Calculated properties

crystal  symmetry  case  theory  remark  result
FeSb2O(CO2)F11  P1  -  r2SCAN+U+rVV10  -  magnetic moment 0.00 Bohr magnetons per atom
LiBTe2  I-42d, no. 122  -  r²SCAN  -  magnetic moment 0.00 Bohr magnetons per atom
HgZnSnS4  I-4, no. 82  (123)-oriented surface  r2SCAN+rVV10  perhaps lowered by a distortion  E_surf 0.57 J/m2
NaLi2In3Se3S3  P31m  -  HSE06 with spin-orbit coupling where it matters, over all directions  -  CBM effective mass 0.44 m₀
Mg2HgZnS4  P2221  temperature: 300  Boltzmann equation in PET-MAD, on a structure that the potential relaxed and DFT didn't  -  MLIP-BTE ⟨κ_lat⟩ at room temperature 2.40 W/m-K; BTE-calculated κ_latt in the direction of easiest heat flow at room temperature (ML interatomic potential) 3.01 W/m-K; κL along the lowest-κ direction at room temperature (MLIP, BTE) 1.75 W/m-K; highest-to-lowest directional ratio of lattice thermal conductivity κl at room temperature obtained by solving the BTE with a machine learning potential (MLP) 1.72; isotopically pure mean κL at room temperature (MLIP, BTE) 2.48 W/m-K; mean relative phonon linewidth at room temperature (BTE, machine-learning potential) 2.00 %
Mg3PN  Pm-3m, no. 221  (110)-oriented surface  r²SCAN  -  ionization potential 3.18 eV
Y2Zn15Al2  R-3m, no. 166  -  r²SCAN  -  compression modulus 95 GPa
ordered CdGeAs1.5P0.5  C2, no. 5  (30-1)-oriented surface  r2SCAN+rVV10  -  E_surf 0.76 J/m2
alpha-spodumene (LiAlSi2O6)  -  -  r²SCAN  -  magnetic moment 0.00 Bohr magnetons per atom
V2MoH  I-4m2, no. 119  -  r²SCAN  -  r2SCAN resistivity of a square wire of width 8 nm at room temperature 25.9 uOhm cm
Cu3ZnMnS5  R3m  (0001) surface  r²SCAN  -  E_surf 0.52 J/m2
AgCoO2  R-3m  -  r2SCAN+U  -  density ρ 7.99 g/cm3; decomposition energy (negative if stable) 110 meV/atom